Computed values

With scalar-relativistic MP2, we obtain for an isolated Sb⁰–W⁰ atom pair (most stable electronic state found, E = 0 for the dissociated atoms) (remark: not checked against measurements) an interaction energy (0.45 Å apart) of 5710.1 eV and an interaction energy (1 Å apart) of 289.5 eV. Calculations on an isolated pair of neutral He and Pt atoms (lowest electronic state found, relative to the separate atoms) with scalar-relativistic r2SCAN (remark: not checked against measurements) yield an interaction energy (0.1 Å apart) of 9526.5 eV, an interaction energy (0.125 Å apart) of 6493.2 eV, an interaction energy (0.15 Å apart) of 4621.5 eV, an interaction energy (0.2 Å apart) of 2554.7 eV, an interaction energy (0.25 Å apart) of 1558.2 eV and an interaction energy (0.3 Å apart) of 1022.8 eV. Calculations on an isolated Zn⁰–Ag⁰ atom pair (most stable electronic state found, E = 0 for the dissociated atoms) with scalar-relativistic Hartree-Fock (remark: not checked against measurements) yield an interaction energy (2.2 Å apart) of 0.772 eV and an interaction energy (2.4 Å apart) of 0.263 eV. With scalar-relativistic CCSD(T), we obtain for an isolated Na⁰–Hf⁰ atom pair (most stable electronic state found, E = 0 for the dissociated atoms) (remark: not checked against measurements; lacks spin-orbit coupling, which matters here) an interaction energy (0.9 Å apart) of 138.4 eV, an interaction energy (1 Å apart) of 91.84 eV, an interaction energy (1.1 Å apart) of 61.90 eV, an interaction energy (1.2 Å apart) of 41.98 eV, an interaction energy (1.3 Å apart) of 28.51 eV and an interaction energy (1.4 Å apart) of 19.49 eV. Calculations on an isolated Sr⁰–Sb⁰ atom pair (most stable electronic state found, E = 0 for the dissociated atoms) with scalar-relativistic PBE0 (remark: not checked against measurements) yield an interaction energy (0.3 Å apart) of 11326.8 eV, an interaction energy (0.35 Å apart) of 7771.8 eV, an interaction energy (0.4 Å apart) of 5378.7 eV, an interaction energy (0.45 Å apart) of 3818.0 eV, an interaction energy (0.5 Å apart) of 2807.2 eV and an interaction energy (0.6 Å apart) of 1628.4 eV. Calculations on an isolated Sc⁰–Ba⁰ atom pair (most stable electronic state found, E = 0 for the dissociated atoms) with scalar-relativistic MP2 (remark: not checked against measurements; less sure, as one determinant describes the pair poorly) yield an interaction energy (2 Å apart) of 5.005 eV, an interaction energy (2.2 Å apart) of 2.772 eV and an interaction energy (2.4 Å apart) of 1.563 eV. Calculations on an isolated Ti⁰–Ta⁰ atom pair (most stable electronic state found, E = 0 for the dissociated atoms) with scalar-relativistic r2SCAN (remark: not checked against measurements) yield an interaction energy (0.3 Å apart) of 9012.5 eV, an interaction energy (0.35 Å apart) of 6003.4 eV, an interaction energy (0.4 Å apart) of 4095.1 eV, an interaction energy (0.45 Å apart) of 2850.2 eV, an interaction energy (0.5 Å apart) of 2034.7 eV and an interaction energy (0.6 Å apart) of 1106.9 eV. With scalar-relativistic CCSD(T), we obtain for an isolated He⁰–Ni⁰ atom pair (most stable electronic state found, E = 0 for the dissociated atoms) (remark: not checked against measurements) an interaction energy (0.25 Å apart) of 762.4 eV, an interaction energy (0.3 Å apart) of 490.2 eV, an interaction energy (0.35 Å apart) of 326.9 eV, an interaction energy (0.4 Å apart) of 225.6 eV, an interaction energy (0.45 Å apart) of 160.5 eV and an interaction energy (0.5 Å apart) of 117.3 eV. Calculations on an isolated pair of neutral V and Y atoms (lowest electronic state found, relative to the separate atoms) with scalar-relativistic LDA (remark: not checked against measurements) yield an interaction energy (2 Å apart) of -2.438 eV and an interaction energy (2.2 Å apart) of -2.673 eV. Calculations on an isolated Zn⁰–Tc⁰ atom pair (most stable electronic state found, E = 0 for the dissociated atoms) with scalar-relativistic CCSD(T) (remark: not checked against measurements) yield an interaction energy (0.3 Å apart) of 8206.6 eV, an interaction energy (0.35 Å apart) of 5523.1 eV, an interaction energy (0.4 Å apart) of 3821.3 eV, an interaction energy (0.45 Å apart) of 2734.3 eV, an interaction energy (0.5 Å apart) of 2015.4 eV and an interaction energy (0.6 Å apart) of 1063.7 eV. Calculations on an isolated Ca⁰–Pb⁰ atom pair (most stable electronic state found, E = 0 for the dissociated atoms) with scalar-relativistic r2SCAN (remark: not checked against measurements; lacks spin-orbit coupling, which matters here) yield an interaction energy (1.6 Å apart) of 20.25 eV, an interaction energy (1.8 Å apart) of 9.634 eV, an interaction energy (2 Å apart) of 4.418 eV, an interaction energy (2.2 Å apart) of 1.599 eV, an interaction energy (2.4 Å apart) of -0.154 eV and an interaction energy (2.6 Å apart) of -1.097 eV. Calculations on an isolated pair of neutral Ca and Cs atoms (lowest electronic state found, relative to the separate atoms) with scalar-relativistic LDA (remark: not checked against measurements) yield an interaction energy (0.25 Å apart) of 11113.2 eV, an interaction energy (0.3 Å apart) of 7174.8 eV, an interaction energy (0.35 Å apart) of 4845.7 eV, an interaction energy (0.4 Å apart) of 3412.3 eV, an interaction energy (0.45 Å apart) of 2487.1 eV and an interaction energy (0.5 Å apart) of 1853.8 eV.